Formula	Space group	System	expt.	Functional	Remark	Result
Li2BaAs2	No. 139	neutral vacancy on the Li sublattice, 45 atoms per supercell	-	HSE06	-	calculated width of the largest electronic gap close to EF 0.642 eV; calculated HOMO-LUMO gap 0.000 eV
TiMoAl2	No. 44	(010) facet, film thickness 12.6 Å	-	r2SCAN+SOC	-	density of electronic states g(E) within roughly 0.2 eV on either side of the Fermi level 0.650 states/eV per atom
SrRhNiGa2	I-4m2	Cu substituting for Rh, 1 in 5	-	r2SCAN	-	cell length a 4.111 angstrom; length of lattice vector c 10.98 angstrom; ⟨dNN⟩ (dopant site, 4-fold coordination) 2.410 angstrom; volume change per atom -0.477 %
NaRhS2	P-3m1	(10-10) surface, 9.3 Å film	-	r2SCAN	-	electron affinity χ 4.65 eV
ordered In0.8Al0.2Sb	No. 119	(100) facet, film thickness 9.1 Å	-	HISS	-	calculated direct band gap 1.536 eV
VPd2	No. 71	(100) facet, film thickness 4.0 Å	-	PBEsol	-	vacuum work function 4.67 eV
TiMnPd14	No. 123	neutral interstitial H atom, vs. pure elements, 32 atoms/cell	-	PBEsol	-	formation energy E_f -0.19 eV
AgBiSBr2	No. 63	neutral vacancy on the Ag sublattice, 30 atoms per supercell	-	B3LYP	-	maximum local spin moment 0.086 μ_B
InSn2Te3	No. 164	(11-20) facet, film thickness 8.8 Å	-	r2SCAN	-	electron affinity χ 4.26 eV
Sc3Hf4Zr4	No. 2	neutral vacancy on the Hf sublattice (next to 2 Hf, 5 Sc and 5 Zr), 44 atoms per supercell	-	r2SCAN	-	mean outward relaxation of the nearest neighbours around the defect 0.057 angstrom; max. displacement of host atoms 0.125 angstrom
kyanite (Al2SiO5)	P-1	Ru substituting for Si (site 1 of 2), 1 in 4	undoped Al2SiO5 (kyanite, P-1): band gap 9.4 eV (300 K, normal-incidence specular reflectance)	HSE06	doubtful	calculated width of the largest electronic gap close to EF 2.857 eV
FeCoPt6	No. 225	-	-	HSE06	-	elastic modulus C44 131.2 GPa; maximum local spin moment 3.791 μ_B; ν_VRH 0.325; polycrystalline P-wave velocity 4.452 km/s; transverse wave speed cT in a polycrystalline solid 2.269 km/s; ΘD (elastic) 309.1 K